Calculated properties

| Compound | Case | Method | Result |
|---|---|---|---|
| gaseous VO(NH2)2⁻ | triplet, anion of: diamidooxovanadium | ωB97X-D3(BJ) | R_V–O 1.631 angstrom; shortest V–N bond length (central atom to ligand) 1.978 angstrom; longest center-to-ligand V–N distance 1.986 angstrom; N–V–N interatomic angle 113 degrees; N-V-O bond angle (min.) 123 degrees; θ_max(N–V–O) 124 degrees |
| gaseous V(OH)⁺ | quartet, cation of: hydroxovanadium | ωB97X-D3(BJ) | R_V–O 1.728 angstrom |